Computed values

## MnCo2Al4 (R-3m), (0001) surface, ending in Al over Co
r2SCAN meta-GGA results
site-projected magnetic moment of the outermost Mn atoms: 3.18 μ_B

## KTl2MoF6(110) surface (No. 225), terminated by 2 F, with KTl2MoF2 beneath
r2SCAN+U results
site-projected magnetic moment of the outermost Mo atoms: 1.74 μ_B

## Fe3B2(100) surface (No. 127), terminated by half a layer of Fe, with B beneath
r2SCAN meta-GGA results
site-projected magnetic moment of the outermost Fe atoms: 2.82 μ_B

## Ti2In5 (P4/mbm), (100) surface, ending in half a plane of In over In and Ti
r2SCAN meta-GGA results
site-projected magnetic moment of the outermost Ti atoms: 1.04 μ_B

## D03 Fe3Ga(111) surface, terminated by half a layer of Fe, with Fe and Ga beneath
r2SCAN meta-GGA results
site-projected magnetic moment of the outermost Fe atoms: 2.88 μ_B

## NiPt2(001) surface (No. 139), Pt-terminated, with Ni beneath
r2SCAN meta-GGA results
site-projected magnetic moment of the outermost Pt atoms: 0.37 μ_B
site-projected magnetic moment of the outermost Ni atoms: 1.13 μ_B

## TiW(110) surface (No. 227), TiW-terminated, with TiW beneath
r2SCAN meta-GGA results
site-projected magnetic moment of the outermost Ti atoms: 0.97 μ_B

## rhombohedral lanthanum ferrite(10-11) surface, terminated by half a layer of LaO, with O beneath
r2SCAN+U results
site-projected magnetic moment of the outermost Fe atoms: 3.67 μ_B

## Sr2NiMoO6 (I4/m), (101) surface, ending in half a plane of Ni over O
r2SCAN+U results
site-projected magnetic moment of the outermost Ni atoms: 1.51 μ_B

## NiCO3 (R-3c), (10-14) surface, ending in O over NiCO
r2SCAN+U results
site-projected magnetic moment of the outermost Ni atoms: 1.69 μ_B

## Cu2CoB2O6(10-1) surface (No. 14), O-terminated, with 2 Cu and 2 O beneath
r2SCAN+U results
site-projected magnetic moment of the outermost Cu atoms: 0.59 μ_B
site-projected magnetic moment of the outermost Co atoms: 2.49 μ_B

## Ba2CuWO6 (I4/mmm), (112) surface, ending in half a plane of O over O
r2SCAN meta-GGA results
site-projected magnetic moment of the outermost Cu atoms: 0.62 μ_B

## B2 TiIr(111) surface, terminated by half a layer of Ti, with Ir beneath
r2SCAN meta-GGA results
site-projected magnetic moment of the outermost Ir atoms: 0.00 μ_B

## GdPdSb(10-10) surface (No. 186), terminated by half a layer of Gd, with PdSb beneath
r2SCAN meta-GGA results
site-projected magnetic moment of the outermost Gd atoms: 7.08 μ_B

## Ti4AlBi2(101) surface (No. 140), Ti-terminated, with Bi beneath
r2SCAN meta-GGA results
site-projected magnetic moment of the outermost Ti atoms: 1.28 μ_B

## Co3Ge4(20-1) surface (No. 12), Ge-terminated, with Ge and Co beneath
r2SCAN meta-GGA results
site-projected magnetic moment of the outermost Co atoms: 1.30 μ_B

## Y3CoAlS7(10-10) surface (No. 173), S-terminated, with S and Y beneath
r2SCAN meta-GGA results
site-projected magnetic moment of the outermost Co atoms: 2.41 μ_B

## SrNi2Fe(PO4)3(110) surface (No. 74), terminated by half a layer of Fe, with O beneath
r2SCAN+U results
site-projected magnetic moment of the outermost Fe atoms: 3.25 μ_B
site-projected magnetic moment of the outermost Ni atoms: 1.69 μ_B

## GdIn3(110) surface (No. 221), terminated by half a layer of In, with GdIn beneath
r2SCAN meta-GGA results
site-projected magnetic moment of the outermost Gd atoms: 7.21 μ_B

## AgCr5S8(001) surface (No. 11), Ag-terminated, with 2 S beneath
r2SCAN meta-GGA results
site-projected magnetic moment of the outermost Cr atoms: 2.61 μ_B

## Mn2SiO4 (Pnma), (100) surface, ending in Mn over 2 O
r2SCAN+U results
site-projected magnetic moment of the outermost Mn atoms: 3.84 μ_B

## angelellite (Fe4O3(AsO4)2) (No. 2), (10-2) face, O-terminated, with O and O beneath
r2SCAN+U results
site-projected magnetic moment of the outermost Fe atoms: 3.91 μ_B

## Pd2MnSn(100) surface (No. 225), terminated by half a layer of Pd, with MnSn beneath
r2SCAN meta-GGA results
site-projected magnetic moment of the outermost Mn atoms: 4.25 μ_B

## Eu4OBr6(10-10) surface (No. 186), Br-terminated, with 2 Br beneath
r2SCAN+rVV10 results
site-projected magnetic moment of the outermost Eu atoms: 6.68 μ_B

## orthorhombic manganese phosphide(101) surface (No. 62), P-terminated, with P and 2 Mn beneath
r2SCAN meta-GGA results
site-projected magnetic moment of the outermost Mn atoms: 3.13 μ_B

## Ba2CrNbO6 (P63/mmc), (11-22) surface, ending in O (out of BaO3) over half a plane of BaO, O, Nb, BaO2 (out of BaO3), Cr, BaO3, Cr, BaO3, Nb, O, BaO, O, Nb, BaO3 and Cr
r2SCAN+U results
site-projected magnetic moment of the outermost Cr atoms: 2.25 μ_B

## BiIrO4 (P21/c), (10-1) surface, ending in Bi over IrO
r2SCAN meta-GGA results
site-projected magnetic moment of the outermost Ir atoms: 0.00 μ_B

## K6CoSe4 (P63mc), (10-10) surface, ending in K over 2 K
r2SCAN+rVV10 results
site-projected magnetic moment of the outermost Co atoms: 2.43 μ_B

## barium monoferrite (BaFe2S4), (100) face, S-terminated, with S and BaFe2 beneath
r2SCAN meta-GGA results
site-projected magnetic moment of the outermost Fe atoms: 3.22 μ_B

## Mn3B4(011) surface (No. 71), terminated by half a layer of Mn, with Mn and B beneath
r2SCAN meta-GGA results
site-projected magnetic moment of the outermost Mn atoms: 3.11 μ_B

## ScFe6Sn6(10-11) surface (No. 191), terminated by 2 Sn, with 3 Fe beneath
r2SCAN meta-GGA results
site-projected magnetic moment of the outermost Fe atoms: 2.88 μ_B

## LaCo2Ge2(001) surface (No. 139), terminated by half a layer of La, with Ge beneath
r2SCAN meta-GGA results
site-projected magnetic moment of the outermost Co atoms: 1.38 μ_B